Simulation summary

Crystal & Case & Theory & Remark & Result \\
\hline
borosilicate glass with 4 B per 15 Si and one extra Ca atom & defect charge +2, ensemble average over cells & r2SCAN & the glass is a bond-switching model & Bader charge of Ca in the initial state of the migration 1.73 e; total magnetisation at the starting point of the migration path 0.0 μB; d$_{min}$(Ca–X), X = any atom, migration initial state 2.40 Å; elastic strain energy of the glass network at the start of migration 1.49 eV \\
single Sc atom on freestanding 1T-TiS$_{2}$ monolayer with two S vacancies at nearest sites on opposite faces & - & RPBE on r2SCAN+rVV10 geometries & not checked against measurements; the empty opening is metastable; assumes that the spin changes freely; at its deepest site the atom has taken the place of one Ti, which it pushed off & penetration barrier through the sheet from the most stable site 1.37 eV \\
polar orthorhombic (Pca21) HfO2 with Ca on 6.25% of the cation sites and W on 6.25% of the cation sites & stress-free, one quasi-random Hf28Ca2W2O64 cell & HSE06 & not checked against measurements & calculated VBM–CBM gap (counting any defect levels) 4.1 eV \\
low-cristobalite SiO$_{2}$(101) (single-silanol coverage: 4.9 nm⁻²) & band of the O-H stretch of hydrogen-bonded OH2 bonded to Y (one mode per cell) at the reacting site before the step Y-O-H* + HfCl4 → Y-O-HfCl3* + HCl (earlier: YCp3 binds at O-H and loses Cp as CpH, then H2O replaces the grafted group's Cp with OH, releasing CpH (twice)), cell covering 1.6 square nanometres & rev-vdW-DF2 & not checked against measurements; one OH had gained or lost an atom beforehand, which the equation doesn't show & IR intensity per cell with the field normal to the surface 140 km/mol \\
a-InGaZnO (In:Ga:Zn = 1:3:2) & Zn atom (bonded to 4 O; 2.66 Å from the defect) at interstitial H (charge -1; as a hydroxyl; nearest metals Zn at 2.6 Å, Zn at 2.7 Å, Ga at 2.7 Å, In at 2.8 Å and Ga at 2.9 Å) & LAK on r2SCAN geometries & such values missed their lab check; a learned potential made the glass; metals trap two of the electrons, and in HSE06 such forms are almost never as stable as charge +1 & ⁶⁷Zn NMR quadrupolar coupling parameter C_Q 20.1 MHz \\
H interstitial close to the Si(111)/Si$_{3}$N$_{4}$ interface & Δz = 0.3 Å into Si from interface 1, 1 N bonded in the +1 state, 1 Si in the -1 state & HSE06 & one site in one model; one charge is only metastable; its depth differs with its charge; this method missed its lab check & trap energy E$_{T}$ − E$_{V}$ for the +1/0 transition, referenced to the Si valence band 1.65 eV; thermodynamic transition level (+1/0), energy below the conduction band minimum of Si -0.52 eV; (+1/0) charge transition level above the a-Si$_{3}$N$_{4}$ VBM 3.14 eV; E$_{CBM}$(a-Si$_{3}$N$_{4}$) − ε(+1/0) 1.30 eV; trap energy E$_{T}$ − E$_{V}$ for the +1/-1 transition, referenced to the Si valence band 1.49 eV; thermodynamic transition level (+1/-1), energy below the conduction band minimum of Si -0.36 eV \\
hydroxylated α-Al$_{2}$O$_{3}$(0001) surface with 15.3 bridging OH groups per nm² & band of the Al-O stretch of OH bonded to two Al and Hf (mixed with the Hf-O stretch of OH bonded to Hf; one mode per cell) at the reacting site after the step O-HfCl3* + H2O → O-HfCl2(OH)* + HCl (earlier: HfCl4 binds at O-H and loses Cl as HCl), cell covering 1.4 square nanometres & PBEsol & not checked against measurements; the product may have lower forms; less sure, as it couples to atoms that were held; rough, from few k-points & IR intensity per cell summed over both in-plane directions 400 km/mol \\
reaction Al(CH3)* → Al* + CH3* on Al-terminated Al3Ta(110) precovered with 17.2 Al per nm² & 1.4 nm² of surface per periodic cell & RPBE//rev-vdW-DF2 & the saddle has no imaginary mode on a rigid slab & forward barrier E$_{a}$,fwd, referenced to the adsorbed reactant 1.00 eV; E$_{TS}$(covered) − E$_{TS}$(clean), both relative to the gas phase 0.17 eV \\
pristine Ni(111) & ordered monolayer of the thiol C11H25NS (R-SH → RS* + ½ H2, R = 11-aminoundecyl), 3.85 molecules/nm², 1 per cell & rev-vdW-DF2 & not checked against measurements & ΔE$_{rxn}$ per molecule (vs uncoated surface + gas, negative if favourable) -2.60 eV; monolayer formation energy per unit area from the uncoated surface and the gas (negative if favourable) -10.0 eV/nm²; work function of the surface without the monolayer 5.37 eV \\
a-InGaZnO (In:Ga:Zn = 2:1:3) & In atom (bonded to 6 O; 2.82 Å from the defect) at two interstitial H from a split H2 (charge 0; as one H on metal and a hydroxyl; the metals nearest to either H are Zn at 1.7 Å, Zn at 1.8 Å, Zn at 2.2 Å, In at 2.6 Å and In at 2.8 Å) & HSE06 on r2SCAN geometries & such values missed their lab check, which had only other elements; a learned potential made the glass & C_Q(¹¹⁵In) -395 MHz \\
an O vacancy near the interface of amorphous Al2O3 on SnO(001) & 1.5 Å into the amorphous Al2O3 from interface 2, at a site bonded to 3 Al & HSE06+D3(BJ) & one site in one model & total spin moment in charge state +1 1 μB; d$_{min}$(Al–Al) across the vacancy, q = +1 3.12 Å; largest Hirshfeld-projected spin on any one atom, an Al atom, charge state +1 0.30 μB \\
Ru interstitial in amorphous SiBCN with an H content of 8% & -1 charge state, Fermi level at the middle of the gap, averaged over supercells using the most stable site in each & r2SCAN & not checked against measurements; the glass is a bond-switching model; charge or spin leaves the guest in some cells; the guest binds to a flaw of the glass in some cells; the glass settled further in some cells & formation energy in the Ru-rich limit (bulk Ru reference) 2.13 eV; formation energy with μ_Ru set to the energy of an isolated Ru atom -4.14 eV \\